First-principles data

ordered GeAs₀.₂₅P₀.₇₅ [I4mm, tetragonal], at 3 GPa
functional: HSEsol
density of states within about 0.2 eV of the Fermi level: 0.201 states/eV per atom

MgCuZn [Pm, monoclinic]
functional: HISS
calculated band gap: 0.00 eV

TiTaV₂Ge₂ [P4mm, tetragonal]
functional: SG4
formation energy: -0.58 eV/atom

Al₃GaSnAs₂Se [Cm, monoclinic]
functional: PBEsol
calculated band gap: 0.69 eV

Cu₂CaSiS₄ [I4̄2m, tetragonal]
functional: PBEsol
volume: 19.2 Å³/atom

yttrium borate (YBO₃) [Pnma, orthorhombic]
functional: PBEsol
remark: doubtful: it relaxed to a cell whose proportions differ from the given one's by over 8%; without LO-TO splitting
highest zone-center phonon frequency: 1562 cm-1

BaSrZrS₄ [P2₁/m, monoclinic]
functional: r2SCAN
volume: 29.6 Å³/atom

Cr₅FeIr₂N₂ [I4/mmm, tetragonal]
functional: PET-OMat-S (machine-learned potential)
volume: 11.0 Å³/atom